Computed values

At the DFT-PBE level, Cu$_{2}$ZnPbS$_{4}$ [I$\bar{4}$] shows a ΔH$_{f}$ of -0.4 eV/atom.

At the SevenNet-l3i5 (machine-learned potential) level, Pd$_{3}$NiGeSi$_{3}$ [Pm] shows a ΔH$_{f}$ of -0.5 eV/atom.